First-principles data

Within r2SCAN meta-GGA, orthorhombic FeGeOSe (Pca2_1) is found to have an average volume per atom of 19.1 Å³ per atom.
YTaGa (P4/nmm) was studied in r2SCAN meta-GGA, where its average volume per atom equals 21.8 Å³ per atom.
Within r2SCAN meta-GGA, trigonal VWAl (P3m1) is found to have an average volume per atom of 14.7 Å³ per atom.
Within r2SCAN meta-GGA, tetragonal Ag2Sn (I4/mmm) is found to have an average volume per atom of 19.9 Å³ per atom.
Within r2SCAN+rVV10, KPb2YBr8 (P2/m) is found to have an average volume per atom of 35.8 Å³ per atom.
Within r2SCAN meta-GGA, rhombohedral Mg3AsN (R-3c) is found to have an average volume per atom of 14.9 Å³ per atom.
Within r2SCAN+U, trigonal Sr3Mn2AlO9 (P-3m1) is found to have an average volume per atom of 11.0 Å³ per atom.
Within r2SCAN meta-GGA, triclinic RbLiTeO3·2H2O (P1) is found to have an average volume per atom of 13.3 Å³ per atom.